First-principles data

| crystal | space group | case | method | result | measured |
|---|---|---|---|---|---|
| Sr2Ta2O7 | C2/m | Cl substituting for O (3-fold site), 1 in 21 | HSE | cell parameter a 6.746 angstrom; unit-cell edge length b 10.56 angstrom; lattice parameter c 5.653 angstrom; average nearest-neighbor distance at the doped site 2.623 angstrom; relative change in volume per atom 0.354 % | - |
| Zr3S | Cmcm | Br at the S position (BrS), site fraction 1/6 | r²SCAN | cell parameter a 3.643 angstrom; unit-cell edge length b 10.18 angstrom; lattice parameter c 8.549 angstrom; average bond length at the dopant site (9 nearest neighbors) 2.849 angstrom; relative change in volume per atom 1.308 % | - |
| MnPd9Au2 | P4/mmm | Cd at the Au position (CdAu), site fraction 1/8 | r²SCAN | cell parameter a 3.941 angstrom; lattice parameter c 11.85 angstrom; average bond length at the dopant site (12 nearest neighbors) 2.809 angstrom; relative change in volume per atom 0.147 % | - |
| Ru9Ir7 | P3m1 | Ag at the Ru position (AgRu) (site 1 of 9), doped with 3.7% silver | r²SCAN | cell parameter a 2.718 angstrom; lattice parameter c 34.70 angstrom; average bond length at the dopant site (12 nearest neighbors) 2.717 angstrom; relative change in volume per atom 0.448 % | - |
| CoPtNi2Si2 | P4mm | - | r²SCAN | cell parameter a 3.457 angstrom; lattice parameter c 5.965 angstrom; density 9.960 g cm⁻³; nearest-neighbor distance averaged over all atoms 2.276 angstrom; Si–neighbour distance averaged over the 9 closest atoms 2.400 angstrom | - |
| A15 Nb3Si | Pm-3n | Ni at the Nb position (NiNb), site fraction 1/24 | r²SCAN | cell parameter a 5.076 angstrom; average bond length at the dopant site (14 nearest neighbors) 2.946 angstrom; relative change in volume per atom -1.268 % | - |
| Zn6S3Se2Te | Cm | - | HSE | cell parameter a 14.76 angstrom; unit-cell edge length b 3.988 angstrom; lattice parameter c 9.499 angstrom | - |
| gamma-MoC | P-6m2 | - | GGA-PBEsol | cell parameter a 2.891 angstrom; lattice parameter c 2.806 angstrom | a = 2.9 Å (γ, hexagonal) |
| InGa3N2As2 | Cmm2 | C at the N position (CN), site fraction 1/8 | r²SCAN | cell parameter a 7.107 angstrom; unit-cell edge length b 7.434 angstrom; lattice parameter c 5.322 angstrom; average bond length at the dopant site (4 nearest neighbors) 2.077 angstrom; relative change in volume per atom 0.065 % | - |
| Pt9Zn2Sn | P4/mmm | - | r²SCAN | cell parameter a 3.937 angstrom; lattice parameter c 11.83 angstrom | - |
| Fe2Te | P-3m1 | In substituting for Fe (10-fold site), 1 in 16 | r2SCAN+D3(BJ) | cell parameter a 4.197 angstrom; lattice parameter c 7.714 angstrom; average bond length at the dopant site (10 nearest neighbors) 2.843 angstrom; relative change in volume per atom 3.203 % | - |
| La2PtN2 | I4/mmm | - | r²SCAN | cell parameter a 3.742 angstrom; lattice parameter c 12.77 angstrom; density 9.308 g cm⁻³; nearest-neighbor distance averaged over all atoms 2.209 angstrom; shortest interatomic distance 2.099 angstrom | - |
| Sc4AsS4 | I4/m | - | r²SCAN | cell parameter a 8.354 angstrom; lattice parameter c 5.220 angstrom | - |
| Hf2CoAl8 | Cmmm | Pb at the Al position (PbAl) (site 1 of 3), site fraction 1/24 | r²SCAN | cell parameter a 5.794 angstrom; unit-cell edge length b 5.806 angstrom; lattice parameter c 10.77 angstrom; average bond length at the dopant site (12 nearest neighbors) 2.971 angstrom; relative change in volume per atom 2.183 % | - |
| LaCoGe3 | I4mm | Ga at the Ge position (GaGe) (5-fold site), site fraction 1/15 | r²SCAN | cell parameter a 4.339 angstrom; lattice parameter c 9.856 angstrom; average nearest-neighbor distance at the doped site 2.335 angstrom; relative change in volume per atom -0.069 % | - |
| Ca2B2SiO7 | P-421m | S at the O position (SO) (next to 2 B), site fraction 1/28 | r²SCAN | cell parameter a 7.201 angstrom; lattice parameter c 4.883 angstrom; average bond length at the dopant site (2 nearest neighbors) 1.844 angstrom; relative change in volume per atom 4.388 % | - |
| Al7P4As3 | C2 | Sn at the P position (SnP) (site 2 of 2), site fraction 1/8 | r²SCAN | cell parameter a 12.47 angstrom; unit-cell edge length b 5.627 angstrom; lattice parameter c 8.903 angstrom; average bond length at the dopant site (4 nearest neighbors) 2.614 angstrom; relative change in volume per atom 2.876 % | - |
| CsTe | Pbam | Ba at the Cs position (BaCs), doped with 25% barium | r²SCAN | cell parameter a 6.274 angstrom; unit-cell edge length b 11.84 angstrom; lattice parameter c 4.787 angstrom; average bond length at the dopant site (11 nearest neighbors) 3.929 angstrom; relative change in volume per atom -3.987 % | - |
| Ru2B3 | P63/mmc | Ta at the Ru position (TaRu), site fraction 1/16 | r²SCAN | cell parameter a 2.906 angstrom; lattice parameter c 12.92 angstrom; average bond length at the dopant site (7 nearest neighbors) 2.259 angstrom; relative change in volume per atom 0.966 % | - |
| chalcopyrite ZnSiAs2 | - | - | r²SCAN | cell parameter a 5.607 angstrom; lattice parameter c 10.93 angstrom | a = 5.61, c = 10.88 Å (chalcopyrite, 298 K) |
| TiTa2Nb3Ru6 | I4mm | - | r²SCAN | cell parameter a 4.328 angstrom; lattice parameter c 20.08 angstrom | - |
| HfOsP | P31m | - | r²SCAN | cell parameter a 6.377 angstrom; lattice parameter c 3.833 angstrom | - |
| TaVO5 | P4/nmm | - | GGA-PBEsol | cell parameter a 6.814 angstrom; lattice parameter c 3.967 angstrom | - |
| Heusler MnCo2Si | Fm-3m | Li substituting for Co, 1 in 16 | r²SCAN | cell parameter a 5.584 angstrom; average bond length at the dopant site (8 nearest neighbors) 2.415 angstrom; relative change in volume per atom -0.001 % | - |
| Sr2Au2Ge3 | P21/m | Si at the Ge position (SiGe) (9-fold site), site fraction 1/12 | r²SCAN | cell parameter a 4.630 angstrom; unit-cell edge length b 7.125 angstrom; lattice parameter c 9.986 angstrom; average bond length at the dopant site (9 nearest neighbors) 2.860 angstrom; relative change in volume per atom -0.581 % | - |
| ordered InTe0.25S0.75 | Pm | Se at the Te position (SeTe), site fraction 1/4 | r²SCAN | cell parameter a 4.886 angstrom; unit-cell edge length b 4.064 angstrom; lattice parameter c 10.85 angstrom; average bond length at the dopant site (3 nearest neighbors) 2.663 angstrom; relative change in volume per atom -1.387 % | - |
| Ca2Ir2In | P4/mbm | - | r²SCAN | cell parameter a 6.918 angstrom; lattice parameter c 4.563 angstrom; density 8.810 g cm⁻³; nearest-neighbor distance averaged over all atoms 2.740 angstrom; shortest interatomic distance 2.474 angstrom | - |
| Ru2NiAgAl6 | C2 | - | r²SCAN | cell parameter a 4.425 angstrom; unit-cell edge length b 14.15 angstrom; lattice parameter c 4.419 angstrom | - |
| TlGeF2Br | P-1 | - | r2SCAN+rVV10 | cell parameter a 5.792 angstrom; unit-cell edge length b 6.045 angstrom; lattice parameter c 7.094 angstrom | - |
| Cu2ZrSTe2 | C2/m | - | HSE | cell parameter a 19.65 angstrom; unit-cell edge length b 4.021 angstrom; lattice parameter c 7.283 angstrom; density 5.888 g cm⁻³; nearest-neighbor distance averaged over all atoms 2.494 angstrom; ∠(a, c) of the conventional cell 97.71 degrees | - |
| Cd2As3I | C2/c | Se substituting for I, 16.7% Se | r²SCAN | cell parameter a 8.487 angstrom; unit-cell edge length b 9.680 angstrom; lattice parameter c 7.995 angstrom; relative change in volume per atom -1.626 % | - |
| Ca2VO3 | Immm | Cl at the O position (Cl_O) (site 1 of 2), site fraction 1/24 | HSE | cell parameter a 3.295 angstrom; unit-cell edge length b 4.711 angstrom; lattice parameter c 9.800 angstrom; average bond length at the dopant site (6 nearest neighbors) 2.525 angstrom; relative change in volume per atom 2.838 % | - |